DFT results

Q: What does r²SCAN on r²SCAN+rVV10 geometries give for 2H-MoS2:Cl (P63/mmc, [Cl] = 5.8×10²⁰ cm⁻³, 1.56% of S sites) (bulk layered crystal, periodic neutral dopants, undoped r2SCAN+rVV10 lattice, site symmetry m, no SOC) (remark: not checked against measurements; another form is close in energy, and other methods may prefer it)?
A: The chlorine character of the conduction band edge is 1.7 % and the Ec(minority spin) − Ec(majority spin) is -0.007 eV.

Task: estimate the r²SCAN on r²SCAN+rVV10 geometries result for 2H-MoS2 (P63/mmc) containing 2.3×10²¹ cm⁻³ substitutional Cl_S defects (6.25% of S sites) (bulk, supercell with neutral dopants, fixed undoped r2SCAN+rVV10 lattice, Wyckoff site symmetry 3m, spin-orbit coupling omitted) (remark: not checked against measurements; another form is close in energy, and other methods may prefer it; its carriers are neither clearly free nor bound).
Answer: chlorine character of the conduction band edge 3.5 % and Ec(minority spin) − Ec(majority spin) 0.094 eV